DFT results

crystal & symmetry & case & theory & surface energy [J/m2] \\
\hline
K2PbSnBr2Cl4 & P21/c & (014) surface & r2SCAN+rVV10 & 0.25 \\
Cs2AuH2 & I4/mmm & (001) surface & r2SCAN+rVV10 & 0.15 \\
(110) Heusler HoPd2Sn surface & - & - & DFT (r2SCAN) & 1.10 \\
Pt4CuBe2 & I4/mmm & (107) surface & DFT (r2SCAN) & 1.83 \\
Zr4AlC3 & P63/mmc & (10-11) surface & DFT (r2SCAN) & 2.10 \\
Pb3InRu4O14 & C2 & (110) surface & DFT (r2SCAN) & 0.94 \\
gamma-tellurium dioxide & - & (210) slab & DFT (r2SCAN) & 0.40 \\
TlAgMg$_{3}$Te$_{5}$ & P1 & (001) slab & r2SCAN+rVV10 & 0.47 \\